Relaxed structures from a DFT study of these cases:
- HfCl4 adsorbed on a full inhibitor layer of 3-hexyne (bound by hexyne → C6H9* + ½ H2; 3.2 per nm²) on bare cubic TaN(100), distorted
- the reaction HfCl4 → HfCl3* + Cl* at a full inhibitor layer of 3-hexyne (bound by hexyne → C6H9* + ½ H2; 3.2 per nm²) on bare cubic TaN(100), distorted
- HfCl4 adsorbed on a full inhibitor layer of 3-hexyne (bound by hexyne → C6H9* + ½ H2; 3.2 per nm²), less one molecule per cell, on bare cubic TaN(100), distorted
- the reaction HfCl4 → HfCl4* (between the inhibitors) at a full inhibitor layer of 3-hexyne (bound by hexyne → C6H9* + ½ H2; 3.2 per nm²), less one molecule per cell, on bare cubic TaN(100), distorted

They can include metastable forms and reference structures, such as a clean host or a free molecule. Learned potentials proposed many of the starting structures, and made any amorphous part.

A slab (C30Cl4H45HfN48Ta48), relaxed in r2SCAN+rVV10 with the first 32 atoms held:
176
Lattice="12.4087 0 0 0 12.4087 0 0 0 27.5" pbc="T T F"
N 0 0 6
N 3.102 0 6
N 6.204 0 6
N 9.306 0 6
Ta 1.551 1.551 6
Ta 4.653 1.551 6
Ta 7.755 1.551 6
Ta 10.858 1.551 6
N 0 3.102 6
N 3.102 3.102 6
N 6.204 3.102 6
N 9.306 3.102 6
Ta 1.551 4.653 6
Ta 4.653 4.653 6
Ta 7.755 4.653 6
Ta 10.858 4.653 6
N 0 6.204 6
N 3.102 6.204 6
N 6.204 6.204 6
N 9.306 6.204 6
Ta 1.551 7.755 6
Ta 4.653 7.755 6
Ta 7.755 7.755 6
Ta 10.858 7.755 6
N 0 9.306 6
N 3.102 9.306 6
N 6.204 9.306 6
N 9.306 9.306 6
Ta 1.551 10.858 6
Ta 4.653 10.858 6
Ta 7.755 10.858 6
Ta 10.858 10.858 6
N 7.753 1.74 8.044
N 1.543 4.456 8.048
N 10.867 4.815 8.032
N 1.556 1.722 8.052
Ta 3.302 3.107 8.118
Ta 6.022 3.154 8.12
N 7.781 4.478 8.052
N 4.648 7.554 8.056
N 1.55 7.919 8.052
N 7.773 7.928 8.068
Ta 3.264 9.304 8.147
Ta 6.011 9.306 8.144
Ta 9.513 9.279 8.113
N 1.57 10.685 8.066
N 7.746 10.665 8.075
N 10.845 11.055 8.065
Ta 0.184 0.015 8.21
Ta 9.137 0.021 8.174
N 4.663 1.422 8.156
N 10.851 1.382 8.21
Ta 9.502 3.105 8.155
Ta 12.22 3.065 8.155
N 4.651 4.816 8.182
Ta 0.149 6.215 8.223
Ta 2.939 6.174 8.175
Ta 6.378 6.159 8.201
Ta 9.185 6.196 8.195
N 10.879 7.596 8.18
Ta 12.261 9.292 8.161
N 4.647 11.006 8.168
Ta 2.945 12.4 8.173
Ta 6.318 12.402 8.188
Ta 7.723 1.522 10.142
Ta 1.545 4.691 10.14
Ta 7.751 7.735 10.138
Ta 4.723 7.816 10.134
Ta 10.908 10.786 10.141
Ta 7.704 10.913 10.144
N 3.119 3.095 10.291
N 6.176 3.171 10.318
Ta 1.533 10.852 10.349
Ta 1.506 1.534 10.354
N 12.405 3.037 10.364
N 9.283 3.073 10.353
Ta 10.943 4.582 10.394
Ta 7.72 4.763 10.357
N 3.161 6.2 10.366
N 6.151 6.231 10.397
N 9.355 6.243 10.403
N 12.325 6.199 10.41
Ta 1.489 7.63 10.366
N 12.388 9.221 10.365
N 3.104 9.273 10.354
N 6.238 9.337 10.422
N 9.279 9.326 10.351
N 3.114 12.377 10.369
N 6.167 12.395 10.417
N 9.262 12.366 10.422
N 12.362 12.393 10.432
Ta 10.793 1.408 10.814
Ta 4.694 1.56 10.766
Ta 4.595 4.724 10.887
Ta 10.8 7.792 10.889
Ta 4.642 10.817 10.856
H 8.007 2.036 12.464
H 1.636 6.014 12.542
C 1.578 7.117 12.548
C 1.531 1.792 12.578
C 11.197 4.526 12.624
C 7.778 4.978 12.582
C 1.352 10.745 12.571
C 3.976 1.481 12.671
C 5.27 1.698 12.749
C 10.752 2.059 12.74
H 1.501 2.889 12.676
C 5.325 5.147 12.731
C 3.867 10.59 12.73
C 10.692 0.739 12.762
H 12.284 4.635 12.756
C 11.56 7.737 12.781
H 0.508 10.085 12.798
C 5.185 10.661 12.842
C 4.088 4.719 12.93
H 8.709 5.476 12.869
C 10.268 8.029 12.875
H 1.029 11.739 12.891
H 7.624 0.363 12.985
H 0.609 1.446 13.043
H 7.856 3.959 12.974
H 10.781 5.441 13.05
H 2.553 7.396 12.967
H 6.623 6.739 13.054
C 7.664 1.406 13.304
C 6.595 5.66 13.281
H 11.062 11.116 13.292
C 2.718 1.275 13.386
C 2.577 10.294 13.39
H 7.194 10.282 13.447
H 2.623 0.197 13.517
C 10.739 3.334 13.475
C 0.428 7.504 13.496
H 2.556 9.205 13.503
H 8.254 8.119 13.58
C 10.578 12.011 13.71
C 6.308 1.882 13.781
H 9.704 3.504 13.8
H 9.514 11.748 13.788
H 2.201 4.494 13.95
C 6.216 10.5 13.899
H 6.348 2.946 14.047
C 9.273 8.286 13.951
H 8.449 1.504 14.055
H 0.676 8.415 14.055
C 3.274 4.521 14.164
H 9.317 9.354 14.205
H 0.27 6.735 14.267
H 2.744 1.687 14.406
H 11.323 3.251 14.405
H 6.656 5.588 14.377
H 5.728 8.454 14.445
H 2.558 10.683 14.419
H 6.334 11.464 14.409
H 3.522 3.523 14.541
H 6.015 1.338 14.693
H 3.349 6.56 14.912
C 5.863 9.426 14.927
H 12.214 0.114 15.033
H 9.485 6.383 14.967
C 11.146 12.302 15.097
C 9.517 7.449 15.205
C 3.57 5.547 15.256
H 4.929 9.675 15.436
H 10.651 0.76 15.541
H 4.622 5.514 15.547
H 10.499 7.667 15.63
H 6.648 9.325 15.68
H 11.013 11.45 15.768
H 8.761 7.647 15.967
H 2.967 5.352 16.145
Cl 8.093 3.751 16.306
Cl 7.673 0.007 16.792
Cl 4.635 2.332 17.094
Hf 6.909 2.103 17.4
Cl 7.321 2.347 19.646

A slab (C30Cl4H45HfN48Ta48), relaxed in r2SCAN+rVV10 with the first 32 atoms held:
176
Lattice="12.4087 0 0 0 12.4087 0 0 0 27.5" pbc="T T F"
N 0 0 6
N 3.102 0 6
N 6.204 0 6
N 9.306 0 6
Ta 1.551 1.551 6
Ta 4.653 1.551 6
Ta 7.755 1.551 6
Ta 10.858 1.551 6
N 0 3.102 6
N 3.102 3.102 6
N 6.204 3.102 6
N 9.306 3.102 6
Ta 1.551 4.653 6
Ta 4.653 4.653 6
Ta 7.755 4.653 6
Ta 10.858 4.653 6
N 0 6.204 6
N 3.102 6.204 6
N 6.204 6.204 6
N 9.306 6.204 6
Ta 1.551 7.755 6
Ta 4.653 7.755 6
Ta 7.755 7.755 6
Ta 10.858 7.755 6
N 0 9.306 6
N 3.102 9.306 6
N 6.204 9.306 6
N 9.306 9.306 6
Ta 1.551 10.858 6
Ta 4.653 10.858 6
Ta 7.755 10.858 6
Ta 10.858 10.858 6
N 7.761 1.751 8.048
N 1.528 4.466 8.047
N 7.782 4.488 8.048
N 10.867 4.828 8.031
N 1.545 7.932 8.047
N 1.553 1.731 8.052
Ta 3.295 3.12 8.121
Ta 12.209 3.071 8.146
Ta 6.023 3.16 8.117
N 4.642 7.556 8.051
N 7.76 7.931 8.076
Ta 5.994 9.31 8.132
Ta 9.496 9.294 8.127
N 1.571 10.694 8.068
N 7.724 10.675 8.067
N 10.847 11.065 8.064
Ta 0.187 0.02 8.208
Ta 2.945 0.001 8.173
Ta 6.318 0.012 8.178
Ta 9.14 0.029 8.186
N 4.657 1.436 8.159
N 10.843 1.389 8.205
Ta 9.498 3.123 8.167
N 4.651 4.822 8.183
Ta 0.147 6.226 8.195
Ta 2.931 6.183 8.207
Ta 6.372 6.163 8.175
Ta 9.183 6.205 8.226
N 10.877 7.612 8.172
Ta 3.257 9.306 8.157
Ta 12.254 9.308 8.152
N 4.643 11.014 8.172
Ta 7.745 1.534 10.145
Ta 1.593 4.712 10.146
Ta 7.804 7.738 10.147
Ta 4.708 7.831 10.13
Ta 10.881 10.806 10.143
Ta 7.736 10.92 10.137
N 0.007 3.064 10.343
N 3.131 3.111 10.301
N 6.187 3.181 10.307
Ta 1.518 1.546 10.35
N 9.29 3.08 10.373
Ta 10.929 4.61 10.391
Ta 7.762 4.768 10.352
N 3.196 6.211 10.388
N 12.359 6.214 10.386
N 6.183 6.253 10.371
N 9.395 6.265 10.43
Ta 1.534 7.646 10.357
N 3.107 9.294 10.369
N 6.237 9.342 10.382
N 9.275 9.335 10.387
N 12.392 9.25 10.35
Ta 1.551 10.87 10.351
N 3.125 12.394 10.372
N 6.188 12.407 10.404
N 9.275 12.384 10.446
N 12.366 12.403 10.424
Ta 10.805 1.434 10.818
Ta 4.701 1.574 10.765
Ta 4.654 10.834 10.846
Ta 4.626 4.737 10.883
Ta 10.832 7.816 10.897
H 8.019 2.065 12.46
H 1.668 6.015 12.527
C 1.62 7.119 12.54
C 1.542 1.804 12.574
C 11.212 4.553 12.616
C 7.813 4.999 12.578
C 1.377 10.754 12.572
C 3.988 1.496 12.67
C 5.283 1.712 12.746
C 10.774 2.089 12.743
H 1.503 2.901 12.674
H 12.304 4.651 12.727
C 5.366 5.181 12.72
C 3.893 10.603 12.725
C 10.719 0.77 12.768
C 11.609 7.752 12.783
H 0.535 10.09 12.795
C 5.212 10.678 12.83
C 4.138 4.731 12.93
H 8.748 5.488 12.869
C 10.322 8.062 12.885
H 1.049 11.745 12.897
H 7.649 0.39 12.982
H 0.622 1.451 13.038
H 7.871 3.985 12.985
H 10.813 5.473 13.049
H 6.669 6.781 13.002
H 2.599 7.384 12.962
C 7.681 1.434 13.3
C 6.635 5.708 13.258
H 11.09 11.149 13.3
C 2.73 1.293 13.386
C 2.605 10.304 13.387
H 7.227 10.324 13.436
H 2.637 0.215 13.523
C 10.76 3.366 13.475
C 0.476 7.507 13.493
H 2.586 9.215 13.496
H 8.31 8.198 13.588
C 10.611 12.045 13.72
C 6.322 1.902 13.776
H 9.727 3.536 13.805
H 9.547 11.785 13.808
C 6.245 10.527 13.887
H 6.356 2.967 14.039
H 2.259 4.488 13.956
C 9.332 8.332 13.963
H 8.465 1.538 14.051
H 0.73 8.414 14.057
C 3.333 4.522 14.167
H 9.405 9.394 14.236
H 0.316 6.735 14.262
H 2.754 1.71 14.403
H 11.349 3.288 14.401
H 6.695 5.665 14.356
H 5.786 8.472 14.423
H 2.587 10.691 14.417
H 6.35 11.49 14.401
H 3.59 3.524 14.539
H 6.033 1.359 14.69
H 9.484 6.406 14.947
H 3.398 6.559 14.922
C 5.903 9.444 14.909
H 12.258 0.149 15.03
C 11.19 12.339 15.102
C 9.551 7.465 15.203
C 3.626 5.546 15.262
H 4.964 9.677 15.414
H 10.7 0.8 15.547
H 4.679 5.518 15.549
H 10.539 7.644 15.63
H 6.687 9.352 15.665
H 11.061 11.49 15.776
H 8.801 7.675 15.968
H 3.027 5.344 16.153
Cl 8.076 3.809 16.296
Cl 7.721 0.059 16.783
Cl 4.65 2.33 17.109
Hf 6.931 2.141 17.399
Cl 7.356 2.392 19.642

A slab (C30H45N48Ta48), relaxed in r2SCAN+rVV10 with the first 32 atoms held:
171
Lattice="12.4087 0 0 0 12.4087 0 0 0 25" pbc="T T F"
N 0 0 6
N 3.102 0 6
N 6.204 0 6
N 9.306 0 6
Ta 1.551 1.551 6
Ta 4.653 1.551 6
Ta 7.755 1.551 6
Ta 10.858 1.551 6
N 0 3.102 6
N 3.102 3.102 6
N 6.204 3.102 6
N 9.306 3.102 6
Ta 1.551 4.653 6
Ta 4.653 4.653 6
Ta 7.755 4.653 6
Ta 10.858 4.653 6
N 0 6.204 6
N 3.102 6.204 6
N 6.204 6.204 6
N 9.306 6.204 6
Ta 1.551 7.755 6
Ta 4.653 7.755 6
Ta 7.755 7.755 6
Ta 10.858 7.755 6
N 0 9.306 6
N 3.102 9.306 6
N 6.204 9.306 6
N 9.306 9.306 6
Ta 1.551 10.858 6
Ta 4.653 10.858 6
Ta 7.755 10.858 6
Ta 10.858 10.858 6
N 4.648 1.339 8.044
N 1.588 4.468 8.043
N 7.735 4.476 8.049
N 10.858 4.819 8.04
N 1.539 7.895 8.045
N 1.579 1.735 8.058
N 7.763 1.724 8.068
Ta 3.292 3.088 8.149
Ta 6.025 3.115 8.149
Ta 9.49 3.117 8.149
N 4.644 7.633 8.142
N 7.766 7.932 8.063
Ta 3.253 9.333 8.114
Ta 5.984 9.321 8.118
Ta 9.502 9.294 8.138
N 1.487 10.677 8.093
N 7.746 10.662 8.066
N 10.894 11.052 8.063
Ta 0.191 0.041 8.167
Ta 9.162 0.016 8.19
N 10.854 1.4 8.208
Ta 12.235 3.077 8.158
N 4.661 4.795 8.197
Ta 0.137 6.19 8.236
Ta 3.011 6.195 8.191
Ta 6.334 6.191 8.19
Ta 9.163 6.186 8.232
N 10.844 7.576 8.175
Ta 12.226 9.264 8.159
N 4.651 11.006 8.152
Ta 2.911 12.353 8.164
Ta 6.345 12.37 8.155
Ta 7.787 1.526 10.131
Ta 4.673 1.623 10.141
Ta 10.85 10.795 10.143
Ta 7.828 10.884 10.13
Ta 1.569 4.749 10.153
Ta 7.76 7.642 10.153
N 3.076 9.315 10.229
Ta 1.607 1.523 10.332
N 3.156 3.188 10.348
N 6.197 9.345 10.326
Ta 1.665 10.832 10.348
N 3.139 12.385 10.289
N 0.038 3.043 10.371
N 9.312 3.043 10.394
N 6.211 3.129 10.364
Ta 10.924 4.593 10.418
Ta 7.766 4.667 10.35
N 6.16 6.24 10.406
N 12.294 6.199 10.42
N 3.162 6.314 10.4
Ta 1.459 7.613 10.38
N 9.24 9.296 10.402
N 12.384 9.26 10.365
N 0.028 12.373 10.395
N 6.237 12.393 10.376
N 9.356 6.205 10.461
N 9.303 12.398 10.482
Ta 10.859 1.41 10.841
Ta 4.622 4.737 10.868
Ta 10.759 7.802 10.88
Ta 4.657 8.033 10.901
Ta 4.712 11.203 11.071
C 2.013 1.482 12.529
H 1.426 5.942 12.527
C 4.284 0.108 12.624
C 7.76 4.874 12.563
C 1.454 7.048 12.567
C 1.881 10.482 12.562
C 5.385 4.37 12.716
C 11.171 4.527 12.655
C 4.053 8.948 12.658
H 0.944 9.918 12.678
C 10.954 0.732 12.792
C 10.854 2.048 12.77
H 12.253 4.674 12.778
H 7.55 5.933 12.771
C 11.472 7.74 12.787
H 1.698 2.475 12.88
C 4.103 4.643 12.908
C 10.189 8.053 12.853
H 1.291 0.798 12.987
H 4.011 2.155 12.991
H 8.753 4.689 12.965
H 2.426 7.242 13.018
C 4.965 8.008 12.96
C 5.213 11.659 13.031
C 3.427 1.23 13.131
H 6.89 2.969 13.127
H 10.721 5.428 13.081
H 1.704 11.43 13.073
H 7.897 11.345 13.182
C 6.703 4.043 13.299
C 2.974 9.717 13.371
H 11.886 11.352 13.42
C 10.782 3.314 13.516
C 0.324 7.482 13.51
H 8.433 9.065 13.485
H 10.169 11.412 13.681
C 11.081 12.02 13.753
H 7.513 0.5 13.899
H 9.746 3.41 13.868
H 2.315 4.101 13.923
C 9.146 8.322 13.87
H 8.566 7.395 13.968
H 0.597 8.401 14.045
H 2.484 8.991 14.026
C 3.231 4.674 14.118
H 5.66 6.388 14.148
H 3.45 10.416 14.061
C 7.454 11.829 14.061
H 3.349 1.131 14.225
C 5.507 7.466 14.237
H 2.877 5.698 14.264
H 0.147 6.737 14.301
C 6.007 11.367 14.251
H 11.389 3.263 14.432
H 6.729 4.183 14.39
H 6.516 7.881 14.356
H 6.005 10.288 14.442
H 8.069 11.577 14.927
H 5.577 11.862 15.131
C 11.322 0.054 15.193
C 9.681 8.737 15.237
H 10.268 9.654 15.163
H 12.246 0.632 15.26
H 4.298 3.159 15.255
C 3.91 4.17 15.389
H 3.679 7.375 15.419
H 10.506 0.69 15.543
C 4.687 7.789 15.486
H 10.329 7.96 15.646
H 4.591 8.866 15.633
H 4.749 4.812 15.662
H 8.868 8.911 15.946
H 11.407 11.61 15.87
H 3.211 4.159 16.228
H 5.16 7.368 16.377

A slab (C30Cl4H45HfN48Ta48), relaxed in r2SCAN+rVV10 with the first 32 atoms held:
176
Lattice="12.4087 0 0 0 12.4087 0 0 0 27.5" pbc="T T F"
N 0 0 6
N 3.102 0 6
N 6.204 0 6
N 9.306 0 6
Ta 1.551 1.551 6
Ta 4.653 1.551 6
Ta 7.755 1.551 6
Ta 10.858 1.551 6
N 0 3.102 6
N 3.102 3.102 6
N 6.204 3.102 6
N 9.306 3.102 6
Ta 1.551 4.653 6
Ta 4.653 4.653 6
Ta 7.755 4.653 6
Ta 10.858 4.653 6
N 0 6.204 6
N 3.102 6.204 6
N 6.204 6.204 6
N 9.306 6.204 6
Ta 1.551 7.755 6
Ta 4.653 7.755 6
Ta 7.755 7.755 6
Ta 10.858 7.755 6
N 0 9.306 6
N 3.102 9.306 6
N 6.204 9.306 6
N 9.306 9.306 6
Ta 1.551 10.858 6
Ta 4.653 10.858 6
Ta 7.755 10.858 6
Ta 10.858 10.858 6
N 4.677 1.362 8.042
N 1.584 1.709 8.043
N 1.554 7.905 8.045
N 7.764 7.903 8.037
N 7.795 10.655 8.046
N 7.699 1.715 8.055
Ta 12.224 3.02 8.116
N 1.551 4.447 8.05
N 7.747 4.462 8.055
N 10.864 4.759 8.058
N 4.649 7.626 8.084
Ta 9.511 9.278 8.135
Ta 3.274 9.359 8.131
Ta 5.991 9.362 8.139
N 1.515 10.718 8.074
N 4.641 11.021 8.142
N 10.853 11.043 8.058
Ta 0.172 0.05 8.184
Ta 9.123 0.03 8.191
N 10.835 1.371 8.24
Ta 3.273 3.08 8.167
Ta 6.011 3.138 8.155
Ta 9.456 3.064 8.152
N 4.636 4.807 8.195
Ta 0.131 6.195 8.19
Ta 2.976 6.185 8.198
Ta 6.333 6.167 8.158
Ta 9.175 6.163 8.219
N 10.863 7.57 8.165
Ta 12.242 9.278 8.158
Ta 6.333 12.331 8.213
Ta 2.969 12.376 8.284
Ta 1.601 4.734 10.141
Ta 7.819 7.626 10.113
Ta 10.859 10.765 10.135
Ta 7.765 1.538 10.173
Ta 4.615 1.656 10.187
N 6.34 9.209 10.209
Ta 7.694 10.9 10.204
Ta 1.545 1.581 10.309
N 12.4 3.081 10.299
Ta 7.757 4.68 10.348
N 2.969 9.252 10.283
N 9.271 9.285 10.327
N 6.14 0.026 10.387
N 9.326 3.063 10.383
N 3.124 3.224 10.381
N 6.155 3.186 10.363
Ta 10.915 4.595 10.426
N 9.397 6.166 10.437
N 12.315 6.177 10.4
N 3.155 6.339 10.393
N 6.17 6.267 10.356
Ta 1.435 7.632 10.369
N 12.36 9.246 10.368
Ta 1.643 10.907 10.36
N 9.286 12.374 10.408
N 12.4 12.402 10.398
N 3.216 12.341 10.452
Ta 10.822 1.39 10.819
Ta 4.597 8.194 10.758
Ta 4.597 4.816 10.883
Ta 10.754 7.772 10.895
Ta 4.744 11.613 11.873
H 7.232 2.529 12.372
H 7.95 0.846 12.486
C 1.63 1.851 12.502
H 6.018 7.359 12.504
C 4.572 9.039 12.547
C 11.221 4.554 12.645
C 7.877 4.994 12.554
H 1.583 6.082 12.558
C 1.494 7.179 12.554
C 1.526 10.864 12.57
Cl 7.311 10.896 12.633
C 10.886 2.049 12.741
H 1.176 2.839 12.673
H 12.278 4.833 12.748
H 8.222 6.03 12.664
C 10.748 0.734 12.778
C 4.032 0.899 12.833
C 5.374 4.811 12.761
C 11.479 7.725 12.784
H 0.528 10.445 12.776
H 1.443 11.923 12.812
H 8.723 4.407 12.917
C 4.054 4.857 12.924
H 2.461 7.508 12.947
C 10.19 8.011 12.894
H 0.943 1.172 13.012
C 7.569 1.722 13.032
H 3.441 2.849 13.036
H 10.678 5.399 13.075
C 5.315 0.707 13.15
C 2.984 1.872 13.198
C 5.72 8.207 13.157
H 6.617 8.816 13.25
C 4.015 10.133 13.342
H 10.808 11.07 13.32
C 10.976 3.304 13.511
C 6.669 4.784 13.473
C 0.345 7.542 13.5
H 8.412 2.113 13.597
C 2.493 10.211 13.57
H 2.168 9.198 13.787
C 10.59 12.05 13.773
C 6.419 1.284 13.941
H 8.376 7.686 13.945
H 8.919 9.331 13.943
H 6.738 3.826 13.994
H 2.234 4.359 13.952
C 9.279 8.301 14.035
H 0.55 8.473 14.042
H 9.525 12.002 14.041
H 10.046 3.421 14.085
C 3.175 4.889 14.143
H 2.866 1.795 14.286
H 11.756 3.199 14.278
H 6.663 5.514 14.287
H 2.869 5.925 14.314
H 0.219 6.789 14.293
H 4.749 6.715 14.402
C 5.353 7.609 14.506
H 2.277 10.76 14.534
H 6.801 0.518 14.625
H 6.075 2.12 14.557
H 0.086 12.262 14.797
C 11.43 12.241 15.035
H 6.239 7.383 15.102
H 4.745 8.292 15.1
H 4.185 3.317 15.264
C 3.844 4.344 15.404
C 9.92 8.083 15.403
Hf 4.329 10.67 15.401
H 11.179 0.775 15.525
H 10.242 7.046 15.522
H 10.799 8.72 15.526
H 4.708 4.947 15.686
H 11.257 11.431 15.746
Cl 6.589 10.505 15.992
Cl 3.659 0.384 16.163
H 3.145 4.349 16.243
H 9.217 8.318 16.204
Cl 3.117 9.233 16.802

A slab (C30Cl4H45HfN48Ta48), relaxed in r2SCAN+rVV10 with the first 32 atoms held:
176
Lattice="12.4087 0 0 0 12.4087 0 0 0 27.5" pbc="T T F"
N 0 0 6
N 3.102 0 6
N 6.204 0 6
N 9.306 0 6
Ta 1.551 1.551 6
Ta 4.653 1.551 6
Ta 7.755 1.551 6
Ta 10.858 1.551 6
N 0 3.102 6
N 3.102 3.102 6
N 6.204 3.102 6
N 9.306 3.102 6
Ta 1.551 4.653 6
Ta 4.653 4.653 6
Ta 7.755 4.653 6
Ta 10.858 4.653 6
N 0 6.204 6
N 3.102 6.204 6
N 6.204 6.204 6
N 9.306 6.204 6
Ta 1.551 7.755 6
Ta 4.653 7.755 6
Ta 7.755 7.755 6
Ta 10.858 7.755 6
N 0 9.306 6
N 3.102 9.306 6
N 6.204 9.306 6
N 9.306 9.306 6
Ta 1.551 10.858 6
Ta 4.653 10.858 6
Ta 7.755 10.858 6
Ta 10.858 10.858 6
N 4.652 1.356 8.046
N 10.91 4.762 8.047
N 1.589 7.918 8.038
N 7.786 7.877 8.042
N 1.525 10.698 8.032
N 1.613 1.703 8.059
N 7.754 1.714 8.053
Ta 12.241 3.006 8.126
Ta 9.484 3.077 8.147
N 1.541 4.46 8.066
N 7.756 4.451 8.058
Ta 6.341 6.149 8.138
N 4.672 7.617 8.077
Ta 3.296 9.349 8.134
Ta 9.521 9.273 8.135
Ta 6.009 9.364 8.147
N 7.796 10.658 8.08
N 4.658 11.019 8.142
N 10.866 11.035 8.052
Ta 0.178 0.048 8.183
Ta 9.129 0.014 8.174
N 10.829 1.367 8.235
Ta 3.285 3.094 8.174
Ta 6.045 3.107 8.175
N 4.672 4.793 8.172
Ta 9.198 6.136 8.245
Ta 0.145 6.225 8.15
Ta 2.985 6.185 8.228
N 10.873 7.572 8.165
Ta 12.265 9.272 8.166
Ta 6.338 12.343 8.241
Ta 2.968 12.351 8.248
Ta 7.873 7.617 10.117
Ta 10.908 10.75 10.135
Ta 7.713 1.525 10.184
Ta 4.724 1.64 10.188
Ta 1.682 4.759 10.187
N 6.395 9.179 10.214
Ta 1.533 1.583 10.325
N 0.015 3.068 10.309
N 12.346 6.138 10.334
N 6.232 6.239 10.337
N 2.983 9.262 10.283
N 9.317 9.271 10.32
Ta 1.557 10.869 10.291
Ta 7.682 10.9 10.266
N 12.406 0.011 10.398
N 9.33 3.042 10.37
N 3.176 3.186 10.393
N 6.193 3.217 10.376
Ta 10.933 4.567 10.412
Ta 7.823 4.685 10.36
N 3.263 6.336 10.393
Ta 1.505 7.58 10.359
N 12.397 9.205 10.376
N 6.106 12.334 10.431
N 3.168 12.364 10.425
N 9.295 12.365 10.368
N 9.456 6.171 10.456
Ta 4.611 8.175 10.693
Ta 10.82 1.352 10.822
Ta 4.656 4.789 10.914
Ta 10.835 7.754 10.907
Ta 4.534 11.528 11.794
H 7.233 2.525 12.268
H 7.921 0.805 12.365
H 1.576 5.709 12.41
C 1.608 1.83 12.532
C 1.55 6.826 12.482
H 5.955 7.311 12.506
C 4.59 9.019 12.494
C 1.44 10.841 12.499
C 11.21 4.487 12.623
C 7.922 5.118 12.555
H 8.107 6.203 12.615
C 10.825 2.013 12.737
H 1.154 2.813 12.726
H 12.293 4.64 12.705
H 0.392 10.565 12.69
Cl 7.698 10.862 12.698
C 10.8 0.691 12.793
C 5.457 4.803 12.784
C 11.596 7.573 12.78
C 3.942 0.786 12.867
C 7.533 1.685 12.904
H 8.844 4.689 12.944
H 2.537 7.031 12.902
C 10.345 7.991 12.92
H 6.721 8.831 12.91
H 2.119 8.854 12.947
H 1.56 11.843 12.904
C 5.258 0.608 13.03
H 0.925 1.129 13.017
H 3.46 2.777 13.048
C 4.142 4.837 12.97
H 10.77 5.382 13.063
C 5.804 8.26 13.06
C 2.96 1.824 13.237
C 2.306 9.87 13.27
C 3.849 10.008 13.271
H 10.544 11.077 13.449
H 8.373 2.041 13.497
C 10.858 3.274 13.494
C 6.756 4.789 13.486
C 0.43 7.177 13.472
C 6.362 1.251 13.775
H 8.413 8.273 13.794
H 6.885 3.8 13.93
C 10.834 12.056 13.852
H 9.873 3.416 13.961
H 2.349 4.38 14.068
H 0.74 7.997 14.13
C 9.463 8.266 14.089
C 3.314 4.876 14.222
H 0.217 6.347 14.16
H 11.884 11.958 14.157
H 2.83 1.777 14.325
H 11.553 3.182 14.342
H 1.891 9.857 14.322
H 5.99 2.106 14.35
H 6.73 5.458 14.352
H 3.055 5.92 14.423
H 9.665 9.287 14.434
H 6.73 0.516 14.497
C 5.676 7.882 14.524
H 4.787 7.288 14.727
H 8.928 12.405 14.833
H 9.465 6.258 14.917
H 6.555 7.333 14.866
H 5.649 8.785 15.142
C 9.99 12.39 15.08
C 9.683 7.281 15.237
H 4.318 3.269 15.299
Hf 3.708 10.501 15.334
H 10.267 0.957 15.485
C 4.018 4.307 15.451
H 10.716 7.31 15.589
H 4.912 4.884 15.693
Cl 2.143 12.192 15.816
H 10.137 11.645 15.865
H 9.032 7.519 16.081
Cl 5.743 11.222 16.249
H 3.355 4.339 16.318
Cl 2.994 8.624 16.543
